{"compound": "bare (100) face of MgO", "system": "surface Mg atom (bonded to 5 O, and to O of the adsorbate; 0.1 Å above the adsorbate-free surface's top heavy atom; one of 2 alike) beside reacted hexafluoroacetylacetone (enol) (split into C5HF6O2 (on Mg) and H (on O)), adsorbate coverage of 0.71 per nm²", "method": "r2SCAN on r2SCAN+rVV10 geometries", "remark": "other products may be lower", "net Bader charge of the magnesium atom in the ground state [e]": 1.69, "Bader charge of Mg with the core hole (hole charge included) [e]": 2.29}
{"compound": "c-boron nitride", "system": "Mg_B–H_i complex, charge 0, atom: Mg with 4 N at 1.82 to 1.84 Å, part of the defect", "method": "r²SCAN", "net Bader charge on Mg in the ground state [e]": 1.56}
{"compound": "Mo2N (dimolybdenum nitride)", "space_group": "I41/amd, #141", "system": "Mg_Mo defect", "method": "r²SCAN", "partial charge on magnesium from Bader analysis [e]": 1.65, "local magnetic moment on Mg [Bohr magnetons]": 0, "V_rel [Å^3]": 2.1, "d_min(Mg-N) [Å]": 2.09}